DFT results

Crystal, Space group, Case, Method, Result, expt.
ordered In₀.₈Ga₀.₂Sb, "Imm2, no. 44", -, PET-OMAD-S (machine-learned potential), Debye temperature (elastic) 196.6 K, -
FeLiC₂O₆, "R32, no. 155", -, SCAN, magnetization M 0.5 μB per atom, -
HfZr₂GeSi₂N₈, "Cm, no. 8", -, MACE-MPA-0 (machine-learned potential), formation energy -0.9 eV atom⁻¹, -
SiSn, P63mc, +0.5% biaxial strain in the (0001) plane, DFT-PBE, lowest Γ-point phonon frequency excluding acoustic modes (imaginary reported as negative) 43.42 cm^-1, -
La₃YSc₄O₁₂ (lanthanum yttrium scandium oxide), "Im-3m, no. 229", -, DFT (LDA), CBM effective mass 0.62 m₀, -
V₃B₄ (vanadium boride), "Immm, no. 71", +1.6% biaxial strain in the (001) plane, DFT (LDA), density of states within about 0.2 eV of the Fermi energy 0.407 states/eV per atom; energy relative to the unstrained structure 9.264 meV per atom; mean in-plane normal stress in the tension-positive convention 10.86 GPa, -
AlGaNAs, "P3m1, no. 156", -2% biaxial strain in the (0001) plane, PET-OMAD-S (machine-learned potential), energy relative to the unstrained structure 6.283 meV per atom; mean in-plane normal stress in the tension-positive convention -3.375 GPa, -
W2MoS6, -, "sheet, +1% biaxial strain in its plane", DFT-PBEsol, energy relative to the unstrained structure 2.879 meV per atom; mean in-plane 2D stress (positive = tensile) 1.746 N/m, -
WTiMo₂Te₈ (tungsten titanium molybdenum telluride), "Pm, no. 6", -, PBE+D3(BJ), length of lattice vector a 6.413 Å; b 3.463 Å; c-axis lattice parameter 13.11 Å; calculated density 8.258 g/cm³; mean nearest-neighbor separation 2.733 Å; β (conventional cell) 94.14 degrees, -
M'-YTaO4, P2/c, -1.5% biaxial strain in the (001) plane, MACE-MPA-0 (machine-learned potential), energy relative to the unstrained structure 4.076 meV per atom; mean in-plane normal stress in the tension-positive convention -3.548 GPa, -
BaCu2S2, I4/mmm, -, GW (G0W0 from PBE), theoretical bandgap 0.8 eV, BaCu2S2 (phase not stated): band gap = 2.3 eV
LiMnAlF₆ (lithium manganese aluminum fluoride), "P321, no. 150", -, PBE+U, formation energy -3.5 eV atom⁻¹, -